DFT results

crystal; space group; case; theory; remark; result
amorphous mixed oxide of indium, gallium and zinc in the atomic proportions 3:1:1; -; "O atom (bonded to 2 In and 2 Zn; 3.86 Å from the defect) at interstitial H (charge -1; as H on metal; nearest metals Zn at 1.9 Å, In at 1.9 Å, In at 2.1 Å, In at 3.1 Å and In at 3.2 Å)"; HSE06 on r2SCAN geometries; "such values missed their lab check; a learned potential made the glass; usually not the lowest form at this charge; includes a lasting rearrangement of the glass"; nuclear quadrupole coupling constant C_Q of ¹⁷O 1.53 MHz
α-quartz GeO2; -; F_O–Hf_Ge, most favourable atomic arrangement for each defect charge; DD-r2SCAN; not checked against measurements; "defect relaxation volume in charge state +1 at EF = E_VBM 11.2 Å³; relaxation volume for q = +1, EF at the CBM 18.8 Å³; strain derivative of the defect formation energy, dE_f/dε, for biaxial tension in the (001) plane, q = +1, EF at the VBM -35 meV/%; strain derivative of the defect formation energy for uniaxial stress along [100] (tensile strain positive), charge state +1, EF at the VBM, minimum over defect orientations -37 meV/%; formation energy change per unit tensile strain under [100] uniaxial stress, highest value over orientations, q = +1, EF at the valence band maximum 34 meV/%"
Si(110), with one H on each top Si atom; -; "etch step (*Si)(*SiH)SiF2 + HF(g) + HF(g) → (*Si)SiF3 + *SiH2 + HF(g) (HF breaking the Si-Si chain bond, with a second HF as the proton's relay; once the site has reacted with 1 HF), 1.25 nm² cell"; r2SCAN+rVV10; "this method missed its lab check on barriers; a lower path may exist; other bonds change too"; "activation energy Ea with respect to the adsorbed reactant state 1.52 eV; TS energy relative to isolated reactants 0.80 eV; reverse barrier from the adsorbed products 1.89 eV"
reaction AlI* + H* → Al* + HI* on Al/Cu-terminated η2-CuAl(001) (axes b < c < a); -; -; rev-vdW-DF2; "this method missed its lab check; the path's real top is probably higher; probably too high; only an estimate, as no saddle converged"; ETS − EIS, with the reactants adsorbed separately as the initial state 1.64 eV
self-trapped holes (a peroxide at charge +2) in amorphous In-Zn oxide (In:Zn = 5:1); -; on atoms within a few Å of an O site at the VBM, initial O–In bond lengths 2.16, 2.16, 2.25 and 2.49 Å; HSE06 (relaxed in HSE06); "a learned potential made the glass; not checked against measurements, and a related check on crystals missed; one site in one model"; "(+2/0) CTL below the CBM 1.13 eV; (+2/+1) CTL below the CBM 0.87 eV; donor ionization energy (+1/0) 1.38 eV; (+2/0) CTL above the VBM 0.98 eV; (+2/+1) CTL above the VBM 1.23 eV; (+1/0) CTL above the VBM 0.73 eV"
the reaction NH3* + I* → NH2* + HI* on Al/Cu-terminated θ-CuAl2(101); -; -; r2SCAN+rVV10//rev-vdW-DF2; not checked against measurements; reaction energy relative to isolated adsorbed species, without coadsorbate interactions 1.52 eV
F/NH-terminated β-Si3N4(0001) (6.0 F/nm², 6.0 NH/nm²); -; "etch step (*N)2SiF2 + H2O(g) → (*N)SiF2(OH) + *NH (H2O breaking the Si-N back bond; once the site has reacted with 1 HF; the site also has a dative bond to *NH2), 1.50 nm² slab model"; r2SCAN+rVV10; "not checked against measurements; other bonds change too"; "ΔE_rxn from isolated reactants to product -1.24 eV; ΔEr for the best of the sites examined (separated reactants to product) -1.42 eV"
amorphous In-Zn mixed oxide with a molar In-to-Zn ratio of 1:2; -; "Zn atom (with a share of the trapped electrons; neighbours O at 1.96, 2.04 and 2.17 Å; nearest metal Zn at 2.48 Å; 4.04 Å from the defect) at interstitial H (charge -1; as a hydroxyl; nearest metals Zn at 2.5 Å, Zn at 2.6 Å, Zn at 2.6 Å, In at 2.7 Å and In at 2.7 Å)"; r²SCAN; "such values missed their lab check; a learned potential made the glass; it may ionize in a larger cell; metals trap two of the electrons, and in HSE06 such forms are almost never as stable as charge +1; includes a lasting rearrangement of the glass"; "QCC C_Q for Zn-67 24.0 MHz; asymmetry parameter of the nuclear quadrupole interaction 0.65"
bare (110)-oriented niobium surface; -; ordered monolayer of the thiol C4H10S (R-SH → RS* + ½ H2, R = butyl), 5.21 molecules/nm², 2 per cell; BEEF-vdW on rev-vdW-DF2 geometries; "this kind of calculation missed its lab check; such changes were mostly too negative"; Φ_coated − Φ_uncoated -2.20 eV
anatase TiO2 with 1 La for Ti and 1 interstitial Li in 8 formula units; -; lowest arrangement found, stress-free, space group P1, the ideal anatase cell's axes a ≤ b; DFT-LDA; "the same calculation in r2SCAN+rVV10 missed its lab check; the cell is polar, so this may be a frozen ferroelectric's response"; "soft-mode share of the b-axis lattice permittivity 0.21; soft-mode dielectric strength normalised to the sum over all polar phonons (E ∥ c) 0.13"
ferroelectric LiNbO3; R3c; K on Li's site; DD-RSH-CAM; a further charge may be stable; minimum stable charge q_min 0.00 e
(0001) surface of fluorinated α-Al2O3, 10.2 F atoms/nm²; -; reaction Al* + 3 F* + 3 H2O(g) → Al vacancy + Al(OH)3(g) + 3 HF(g) at a top Al atom (originally bonded to 3 F and 3 O), rebuilt surface, 1.37 nm² simulation cell; RPBE//r2SCAN+rVV10; "r2SCAN+rVV10 missed its lab check on which materials etch; the surface has many rebuilt forms, and lower ones may exist"; overall ΔE per removed atom 4.25 eV
SiHCl3* dissociation into SiHCl2* and Cl* on the Si-terminated (112) surface of tetragonal MoSi2 with 5.6 preadsorbed I atoms per nm²; -; lateral cell area: 1.24 nm²; r2SCAN+rVV10//rev-vdW-DF2; "the same calculation in rev-vdW-DF2 missed its lab check on clean surfaces' barriers; the surface itself rearranges; the barrier may be too high, as the path starts above the reactants' lowest state; the layer rearranges into a higher form than its reference, and a lower one may exist; the search may have missed a lower arrangement of the layer"; activation energy from the adsorbed reactant 2.08 eV
RuAl; Pm-3m; (311) surface, 16.2 Å slab, relaxed in the 1×1 cell, cut between atomic planes 0.45 Å apart, with Ru outermost on one side and Al on the other, on the side cut with Ru outermost, for the outermost Ru atom; r²SCAN; r2SCAN probably overstates the clean faces' magnetism; "outward displacement from the ideal bulk position -0.26 Å; in-plane displacement from the bulk position 0.63 Å; q_Bader -0.71 e; minimum Ru-Al distance 2.335 Å; atomic magnetic moment 0.02 μ_B"
low-cristobalite SiO2(101) carrying 4.9 single (Q³) SiOH groups per 100 Å²; -; "reaction O-AlEt2* + H2 → O-AlHEt* + C2H6 (co-reactant's ligand exchange; following O-H* + AlEt3 → O-AlEt2* + C2H6; the grafted Al is bonded to one O and one OH of the surface), lateral cell size 1.63 nm²"; HSE06-D3(BJ)//r2SCAN+rVV10 with a ωB97M-V cluster correction; not checked against measurements; "initial-state adsorption energy ΔE_ads (negative if energetically favourable) -0.08 eV; reaction energy from separated reactants to separated products -0.26 eV; ΔE_rxn from separated reactants to products still adsorbed on the surface 0.08 eV"
zinc- and zirconium-codoped wurtzite AlN, with 16.7% and 16.7% of cation sites occupied, respectively; -; (0001) film, +2% biaxial strain, Al32Zn8Zr8N48 SQS cell, homogeneous polarization switching via the h-BN-like structure; r2SCAN+rVV10; not checked against measurements; "polarisation switching barrier 200.6 meV per formula unit; ΔE(reversed − initial), same dopant site occupancy -7.3 meV per formula unit; half the switched polarization along c 107.5 μC/cm²"